Ge2O12Y5 [C2/m, #12] was studied in MACE-MPA-0 (machine-learned potential), where its shear modulus (Hill average) equals 60.73 GPa, its Young's modulus (Hill average) equals 160.3 GPa, its Poisson's ratio (Hill average) equals 0.320, its longitudinal speed of sound in a polycrystal equals 6.675 km/s, its transverse speed of sound in a polycrystal equals 3.438 km/s and its elastic Debye temperature equals 483.8 K.
Al3La2Pd4Si [P-4m2, #115] (+2.4% biaxial strain in the (100) plane, other dimensions held) was studied in r2SCAN meta-GGA, where its energy relative to the unstrained cell equals 15.82 meV/atom and its mean in-plane stress, positive in tension equals 5.216 GPa.
COTe [R3m] was studied in DD-PBE0, where its calculated smallest direct gap equals 5.571 eV.
Fe6GaAl5 [Cmmm] (spins ferromagnetic) was studied in BEEF-vdW, where its volume equals 12.0 Å³ per atom.